## LaPt4Ga6 in P-6m2, Au substituting for Pt (8-fold site), 1 in 12
HISS results
electronic DOS in a window of about ±0.4 eV centered on the Fermi energy: 0.285 states/eV per atom

## La2Mg5Y in C2/m, monoclinic
SCAN+rVV10 results
electronic DOS in a window of about ±0.4 eV centered on the Fermi energy: 0.783 states/eV per atom

## H2KN in P21212, orthorhombic, (100) surface, 9.2 Å film
HSE12s results
computed E_g^dir: 3.206 eV

## CFe3Ti in Pm-3m, cubic, neutral point defect V_C, 35-atom cell
r2SCAN results
electronic DOS in a window of about ±0.4 eV centered on the Fermi energy: 0.607 states/eV per atom

## Rh4Si2Y in P42/mnm, tetragonal, point defect Al_Si, 1 in 8
r2SCAN+SOC results
electronic DOS in a window of about ±0.4 eV centered on the Fermi energy: 0.620 states/eV per atom

## Ir2Ni in Immm
EV93 results
electronic DOS in a window of about ±0.2 eV centered on the Fermi energy: 1.136 states/eV per atom
average v_F: 3.556 10⁵ m/s

## BaCaSe3Zn in Cmcm, orthorhombic, neutral point defect V_Ba, 36-atom cell
r2SCAN+D3(BJ) results
computed maximum gap around the Fermi energy: 2.340 eV
computed energy of the lowest unoccupied state relative to the highest occupied state: 0.000 eV

## CuIn4Pd in I422, tetragonal
PET-OMAD-S (machine-learned potential) results
remark: without LO-TO splitting
ω_max(Γ): 189 1/cm

## BaEr2NiO5 in Immm, orthorhombic, (100) surface, 3.7 Å film
HSE06 results
remark: doubtful: this k-mesh is coarse for a metal
E_vac − E_VBM: 4.86 eV

## CaZn11 in I41/amd, tetragonal, neutral point defect V_Zn (site 1 of 3), 24-atom cell, Ca-rich
HSE06 results
remark: doubtful: it includes the strain energy of another functional's geometry
E_f: 0.58 eV

## Pd5SnSi in P4/mmm, Zn substituting for Si, 1 in 4
r2SCAN results
lattice constant a: 3.997 Å
c-axis length: 6.905 Å
average nearest-neighbor distance at the 8-coordinate dopant site: 2.510 Å
change in cell volume per atom: 0.695 %

## Mn2Co3Ge in P-3m1
PBEsol results
ΔE_f: -0.17 eV per atom

## In2S3 in Cc, monoclinic
r2SCAN results
density: 4.107 g cm⁻³
average nearest-neighbour interatomic distance: 2.461 Å
lattice constant a: 12.15 Å
b lattice parameter: 7.004 Å
c-axis length: 7.409 Å
conventional unit-cell parameter β: 123.3 deg
measured: In2S3 (I41/amd): density 4.63 g/cm³

## thortveitite-type Ge2In2O7, point defect Si_Ge, 16.7% Si
PBEsol results
computed maximum gap around the Fermi energy: 2.168 eV
computed energy of the lowest unoccupied state relative to the highest occupied state: 2.168 eV
measured: undoped Ge2In2O7 (C2/m): band gap 4.43 eV

## GaIn2N3 in P31m, trigonal, neutral point defect In_Ga, 36-atom cell, from the pure elements
HSE06 results
remark: doubtful: it includes the strain energy of another functional's geometry
E_f: 1.08 eV

## Mg2PdBi in P4/mmm, (110) surface, 4.6 Å film
HSE06 results
remark: doubtful: it includes the strain energy of another functional's geometry
surface energy: 0.68 J m⁻²

## CeNi9Si2 in I41/amd, neutral Si-on-Ni antisite (10-fold site), 24-atom cell
r2SCAN results
mean radial displacement of the defect's first coordination shell (positive outward): -0.014 Å
largest displacement magnitude among host-lattice atoms: 0.127 Å

## ordered Mg0.5Cd0.5S0.5Se0.5 in Pmc21, orthorhombic, (010) surface, 21.5 Å film
r2SCAN results
conduction band minimum below the vacuum level: 4.17 eV

## ordered Cd0.25Zn0.75Se0.5Te0.5 in P3m1, trigonal, (11-20) surface, 8.4 Å film
LDA results
conduction band minimum below the vacuum level: 3.97 eV

## Rh2Si2Sm in Fmmm, orthorhombic
PBEsol+DMFT results
remark: 4f levels left out
computed band gap E_g: 0.00 eV

## AuCu2Rh in P4/mmm, tetragonal
PBEsol results
electronic DOS in a window of about ±0.2 eV centered on the Fermi energy: 1.037 states/eV per atom
average v_F: 2.950 10⁵ m/s
Hill shear modulus: 51.69 GPa
VRH Young's modulus: 142.2 GPa
C11: 261.8 GPa
C12: 147.0 GPa

## MgPd3Cu2 in P-3m1, (10-10) surface, 11.1 Å film
r2SCAN results
surface energy: 1.72 J m⁻²

## Co8Fe in I4/mmm, tetragonal
r2SCAN results
remark: doubtful: it includes the strain energy of another functional's geometry
ΔE_f: -0.02 eV per atom

## AgIrRu6 in P4/mmm, tetragonal, neutral point defect V_Ag, 32-atom cell, from the pure elements
optPBE-vdW results
remark: doubtful: it includes the strain energy of another functional's geometry
E_f: 0.79 eV

## Ba3SrIr2O9 in P-3m1
MACE-MPA-0 (machine-learned potential) results
C44: 47.49 GPa
highest phonon frequency at q = 0 for the cell used in the calculation: 715.6 1/cm
Poisson's ratio ν_H in the Hill approximation: 0.272
longitudinal wave velocity of the polycrystalline aggregate: 4.454 km/s
polycrystalline transverse sound velocity: 2.494 km/s
θ_D from the mean sound velocity: 323.8 K

## BiNbTi6 in Amm2, orthorhombic, point defect Ag_Bi, 1 in 4
PET-OMat-S (machine-learned potential) results
energy of substitution: 0.57 eV

## AlBaOSr2 in Pmmm, orthorhombic, neutral point defect V_O, 30-atom cell, from the pure elements
SevenNet-l3i5 (machine-learned potential) results
E_f: 5.68 eV

## Pd2PtSn2 in Cmc21, orthorhombic, (100) surface, 8.6 Å film
PBEsol results
electronic DOS in a window of about ±0.2 eV centered on the Fermi energy: 0.502 states/eV per atom

## Ni2Pd4SnSr2 in C2, monoclinic
r2SCAN results
ΔE_f: -0.37 eV per atom

## AlNb5Sn2 in I4/mcm, tetragonal, (101) surface, 11.6 Å film
r2SCAN+SOC results
electronic DOS in a window of about ±0.2 eV centered on the Fermi energy: 0.668 states/eV per atom

## wolframite-type NiO4W, (110) surface, 7.1 Å film
PBEsol+DMFT results
remark: not the ground state
computed band gap E_g: 3.00 eV
measured: bulk NiO4W (wolframite, P2/c): band gap 2.97 eV

## L21 Ag2DyIn
PBEsol results
ΔE_f: -0.37 eV per atom